Simulation summary

Compound, Space group, Case, Method, Remark, Result
C1 Ca2 Ga1 Ni2, #71, -, MACE-MPA-0 (machine-learned potential), -, bulk modulus K 62 GPa
Pd1 Pt4 Ru1, #123, -, LDA (VWN), -, average DOS within approximately ±0.4 eV of the Fermi level 1.287 states/eV per atom
Al1 As3 In2, #36, "(110) facet, t_film = 4.1 Å", hybrid DFT (HSE06), -, calculated smallest direct gap 2.766 eV
Sc4Hf3TaN8, R-3m, "Mo substituting for Hf, 1 in 6", hybrid DFT (HSE06), -, average DOS within approximately ±0.4 eV of the Fermi level 0.207 states/eV per atom
BaSrCuGe, -, "(11-20) film, about 9 Å thick (on the ordered crystal's own axes), with Li for the outermost Ba", hybrid DFT (HSE06), -, calculated band gap 0.00 eV
Au1 Rb1 S2, #63, "(100) facet, t_film = 14.2 Å", DFT-PBEsol, -, calculated smallest direct gap 0.861 eV
Sc1 Zn3 Zr1, #63, "(010) facet, t_film = 12.7 Å", SG4, doubtful: it includes the strain energy of another functional's geometry, surface energy γ 1.32 J/m2
Rh2Pt3, I4/mmm, -, DFT (LDA), -, average DOS within approximately ±0.2 eV of the Fermi level 1.797 states/eV per atom
Ga2 In6 Sr1, #123, "Pb atom occupying a Ga lattice site (PbGa), substituted fraction x = 1/8", DFT (r2SCAN), -, substitution energy 0.38 eV
Ag3 Ba1 In4, #123, -, DFT-PBEsol, -, formation energy from the elements -0.22 eV atom⁻¹
Al5 In3 N6 P2, #156, "neutral Al on the In site (AlIn) (site 2 of 3), 64-atom cell, chemical potentials of the pure elements", PET-OMat-S (machine-learned potential), -, E_f -2.82 eV
As1 Nb1 O1 Y1, #129, "(100) facet, t_film = 7.9 Å", DFT (r2SCAN), -, average DOS within approximately ±0.2 eV of the Fermi level 0.483 states/eV per atom
LaYO2Te, I4mm, "(100) surface, 6.0 Å film", hybrid DFT (HSE06), -, calculated band gap 0.00 eV
Ga1 Mg2 Ti1, #123, -, PBEsol+DMFT, -, largest paramagnetic-state d-shell local moment at long times 0.511 μB; highest instantaneous on-site magnetic moment of the d electrons 1.811 μB
Ir1 Mg1 Sc2, #123, -, HSE03, -, average DOS within approximately ±0.2 eV of the Fermi level 0.453 states/eV per atom
Ba2 Ca1 Sr3, #38, -, DFT (r2SCAN), -, atomic volume 57.3 Å^3/atom